rVV10 predicts that Ca2Rh3In (R-3m) has a density of states within about 0.2 eV of the Fermi level of 0.721 states/eV per atom.
TPSS predicts that V2In (I4/mmm) has a density of states within about 0.2 eV of the Fermi level of 0.716 states/eV per atom and a mean Fermi velocity of 3.417 10⁵ m/s.
PBEsol predicts that CaPtPb2O6 (Cmmm) (at a pressure of 5 GPa) (remark: doubtful) has a density of states within about 0.2 eV of the Fermi level of 0.239 states/eV per atom.
r2SCAN+SOC gives ZrZnAg2 (I-4m2) a density of states within about 0.2 eV of the Fermi level of 0.385 states/eV per atom and a mean Fermi velocity of 4.899 10⁵ m/s.
r2SCAN-L predicts that TiTaNiAu (P4mm) has a density of states within about 0.2 eV of the Fermi level of 0.500 states/eV per atom and a mean Fermi velocity of 4.347 10⁵ m/s.
PBEsol predicts that Cd2SnPbPBi3 (P1) (constrained to the Cd2SnPbPSb3 lattice) (remark: doubtful: the cells may differ in a second way, such as a distortion that only some of them made, so their differences needn't come from the stated change) has a density of states within about 0.2 eV of the Fermi level of 0.173 states/eV per atom.
PBEsol predicts that PtPd2Al (P4/mmm) has a density of states within about 0.2 eV of the Fermi level of 0.788 states/eV per atom, a mean Fermi velocity of 3.659 10⁵ m/s, a shear modulus (Hill average) of 76.41 GPa, a Young's modulus (Hill average) of 204.6 GPa, an elastic constant C11 of 271.6 GPa and an elastic constant C12 of 181.0 GPa.
SCAN+rVV10 predicts that La2RuLi3 (R-3m) has a density of states within about 0.2 eV of the Fermi level of 0.492 states/eV per atom.
AM05 gives La2Co2AlSi (P4mm) a density of states within about 0.2 eV of the Fermi level of 0.670 states/eV per atom.
r2SCAN+rVV10 predicts that Hf2MnFeRu4 (I4/mmm) has a density of states within about 0.2 eV of the Fermi level of 0.533 states/eV per atom, a spin polarisation near the Fermi level of 65.44 % and a largest spin moment on one atom of 3.711 μB.
rev-vdW-DF2 gives Al3NAs2 (Imm2) a density of states within about 0.2 eV of the Fermi level of 0.026 states/eV per atom.
LDA predicts that CaLa2Te3 (P-3m1) ([0001], [1-100] shear strain component = +5.4%) has a density of states within about 0.2 eV of the Fermi level of 0.480 states/eV per atom, an energy relative to the unstrained cell of 14.56 meV/atom and a shear stress of 2.789 GPa.
LDA (VWN) gives CdI2-type TiTe2 a density of states within about 0.2 eV of the Fermi level of 0.537 states/eV per atom and a mean Fermi velocity of 3.775 10⁵ m/s.
rSCAN predicts that ZrAuAg2 (I4/mmm) has a density of states within about 0.2 eV of the Fermi level of 0.581 states/eV per atom and a mean Fermi velocity of 4.314 10⁵ m/s.
LDA+U+SOC predicts that EuP2O4I (P4/mmm) has a density of states within about 0.2 eV of the Fermi level of 0.467 states/eV per atom, a largest spin moment on one atom of 6.120 μB and a largest orbital moment on one atom, in size of 1.165 μB.
HSE06 gives Au3Ag4 (Immm) (+3.6% axial strain in the [010] direction) a density of states within about 0.2 eV of the Fermi level of 0.210 states/eV per atom, an energy relative to the unstrained cell of 3.757 meV/atom and a uniaxial stress, positive in tension of 2.065 GPa.
HSE06 predicts that Sc3Pt2 (P-3m1) has a density of states within about 0.2 eV of the Fermi level of 0.452 states/eV per atom, a shear modulus (Hill average) of 47.30 GPa, a Young's modulus (Hill average) of 125.0 GPa, an elastic constant C11 of 173.1 GPa, an elastic constant C12 of 83.55 GPa and an elastic constant C13 of 90.37 GPa.
TM predicts that Sn2Pb3Si3 (Cmm2) ((001) biaxial strain, ε = +0.5%) has a density of states within about 0.2 eV of the Fermi level of 0.164 states/eV per atom.
HSE06 predicts that CaNi2As2 (P-3m1) has a density of states within about 0.2 eV of the Fermi level of 0.449 states/eV per atom.
HISS+SOC gives MgPd2Cu (Fm-3m) a density of states within about 0.2 eV of the Fermi level of 0.122 states/eV per atom, a shear modulus (Hill average) of 59.87 GPa, a Young's modulus (Hill average) of 154.5 GPa, an elastic constant C11 of 171.6 GPa, an elastic constant C12 of 98.46 GPa and an elastic constant C44 of 83.30 GPa.
r2SCAN+SOC gives BaCaCdAg (Amm2) a density of states within about 0.2 eV of the Fermi level of 0.740 states/eV per atom and a mean Fermi velocity of 4.056 10⁵ m/s.
SCAN predicts that δ-Pd2Al3 ((11-20) biaxial strain, ε = +1%) has a density of states within about 0.2 eV of the Fermi level of 0.215 states/eV per atom, an energy relative to the unstrained cell of 2.509 meV/atom and a mean in-plane stress, positive in tension of 2.677 GPa.
r2SCAN gives AgCuAl2 (Pmm2) a density of states within about 0.2 eV of the Fermi level of 0.185 states/eV per atom, a mean Fermi velocity of 8.332 10⁵ m/s, a Drude plasma energy (mean over directions) of 5.754 eV and a resistivity times mean free path, ρλ (mean over directions) of 17.00 10⁻¹⁶ Ω m².
r2SCAN predicts that Ru4PdSi5 (P4/mmm) has a density of states within about 0.2 eV of the Fermi level of 0.181 states/eV per atom.
rev-vdW-DF2 predicts that TiPdGe (P-62m) (+3.6% biaxial strain in the (0001) plane) has a density of states within about 0.2 eV of the Fermi level of 0.460 states/eV per atom, an energy relative to the unstrained cell of 16.04 meV/atom and a mean in-plane stress, positive in tension of 4.090 GPa.
rev-vdW-DF2 gives Hf2N (Pnnm) a density of states within about 0.2 eV of the Fermi level of 0.435 states/eV per atom.
HSE06 predicts that Y2ScZn3 (P4/mmm) has a density of states within about 0.2 eV of the Fermi level of 0.705 states/eV per atom.
r2SCAN predicts that AuBiOSe (Cmme) (constrained to the AuBiOS lattice) has a density of states within about 0.2 eV of the Fermi level of 0.028 states/eV per atom.
LDA gives LaYGaZn (F-43m) (on the lattice of LaYGaAl) a density of states within about 0.2 eV of the Fermi level of 0.894 states/eV per atom and a mean Fermi velocity of 2.607 10⁵ m/s.
PBEsol gives Ti2TaNbC4 (Pmm2) a density of states within about 0.2 eV of the Fermi level of 0.299 states/eV per atom, a shear modulus (Hill average) of 220.1 GPa, a Young's modulus (Hill average) of 530.3 GPa, a Poisson's ratio (Hill average) of 0.205, a longitudinal speed of sound in a polycrystal of 8.459 km/s and a transverse speed of sound in a polycrystal of 5.154 km/s.
HSE06 predicts that MgZrCd (P4/nmm) has a density of states within about 0.2 eV of the Fermi level of 0.505 states/eV per atom.
HSE12s predicts that TiSnS2Te2 (P3m1) (constrained to the ZrSnS2Te2 lattice) has a density of states within about 0.2 eV of the Fermi level of 0.104 states/eV per atom.